Computed values

- α-cristobalite SiO₂(101) slab with single (Q3) silanols at a coverage of 4.9 nm⁻², Si atom (in a molecule with no bond to the surface; bonded to 2 O and 2 C) of intact adsorbed SiMe2(OMe)2, surface coverage 0.61 nm⁻²: r2SCAN+rVV10 min. Si-O bond distance 1.65 Å, longest Si-O bond distance 1.66 Å, min. Si-C bond distance 1.84 Å, longest Si-C bond distance 1.86 Å, height along the surface normal, measured from the adsorbate-free slab's topmost heavy atom 2.2 Å